PBE+D4 predicts that a sheet of InGaSe3 [R3m] (1 layer) (remark: doubtful) has a VBM depth below vacuum of 6.13 eV.
GGA-PBEsol gives the (11-20) surface of Ga3Al2P5 [R3m] (3.9 Å film) a VBM depth below vacuum of 5.80 eV.
PW91 predicts that a (10-10) film of zinc sulfide ZnS (roughly 10 angstroms thick) has a VBM depth below vacuum of 6.07 eV.
HSE06@PBE predicts that a sheet of α-Bi2Se3 (2L) has a VBM depth below vacuum of 5.78 eV.
PBE+D3(BJ) gives a sheet of BiSbSeTe2 [P2/m] (1 layer) a VBM depth below vacuum of 5.08 eV.
PBE+D3(BJ) gives a sheet of bismuth telluride Bi2Te3 [R-3m, rhombohedral] (3L) a VBM depth below vacuum of 4.92 eV. Experimentally, Bi2Te3 (R-3m) has an ionisation energy of 5.3 eV (photoemission threshold).
GGA-PBEsol gives the (0 1 0) face of M'-TaYO4 (5.4 Å thick film) a VBM depth below vacuum of 7.70 eV.
GGA-PBEsol predicts that the (0 1 0) face of tin sulfide SnS [Pnma, orthorhombic] (8.1 Å thick film) has a VBM depth below vacuum of 5.14 eV. Experimentally, SnS (Pnma) has an ionisation energy of 4.71 eV (single crystal, 300 K, XPS).
HSE06@PBE predicts that the (11-20) face of h-MgO [P63/mmc, hexagonal] (8.7 Å thick film) has a VBM depth below vacuum of 6.57 eV. In the lab, MgO (Fm-3m) shows an ionisation energy of 6.7 eV (MIES).
PBE0@PBE predicts that the (001) surface of Ir2SbAsS2 [P21] (5.9 Å film) has a VBM depth below vacuum of 5.75 eV.
PBE+D3(BJ) gives a sheet of tantalum niobium tungsten sulfide TaNbWS6 [Cm, monoclinic] (1L) a VBM depth below vacuum of 5.83 eV.
WC predicts that the (1 0 0) face of N-melilite (Y2Si3N4O3) (7.6 Å thick film) has a VBM depth below vacuum of 4.31 eV.